## a-InGaZnO4 (low density, 5.24 g/cc), O atom (of a hydroxyl; neighbours Ga at 1.89 Å (which has 4 O), Zn at 1.97 Å (4 O); H at 0.966 Å; 0.97 Å from the defect) at an O vacancy holding two H (charge +2; as one H on metal and a hydroxyl; the missing O was bonded to 2 Ga and 1 Zn; nearest metals Ga at 1.7 Å, Ga at 1.9 Å, In at 4.0 Å, Ga at 4.0 Å and Zn at 4.2 Å)
LAK ΔSCF on r2SCAN geometries results
remark: a learned potential made the glass; without the cell's charged background, about 0.2 eV higher per unit of positive charge
core-level O 1s binding-energy shift (relative to its element's mean in the defect-free film): 2.45 eV

## gaseous AlMe2Cl, name: chlorodimethylaluminium (DMAC)
ωB97M-V without VV10//ωB97X-D3(BJ) results
remark: not checked against measurements
mean static electronic polarizability: 9.73 Å³

## Ni vacancy on Ni-terminated δ-Ni2Si(100), unreconstructed surface, lowest-energy termination
RPBE + transition-state theory with r2SCAN vibrations results
remark: the same calculation in r2SCAN missed its lab check on pure metals' adatoms; a lower path may exist
log10 of the defect's own diffusion coefficient in cm²/s at 300 °C (across [010]): -15.1
log10 of the surface mass-transport diffusivity δD in cm³/s at 100 °C (across [010], stoichiometric crystal): -34.3
log10 of the surface mass-transport diffusivity δD in cm³/s at 300 °C (across [010], stoichiometric crystal): -25.2
log10 of the surface mass-transport diffusivity δD in cm³/s at 400 °C (across [010], stoichiometric crystal): -22.7

## hydrogen interstitial close to the amorphous Al2O3/amorphous In3GaZn2O8 interface, on the a-In3GaZn2O8 side, 0.5 Å from interface 1, bonds: 1 O at charge +1, 1 In and 1 Zn at charge -1
HISS results
remark: one site in one model; its depth differs with its charge; the same calculation in HSE06 missed its lab check
effective correlation energy U (charge 0): -3.64 eV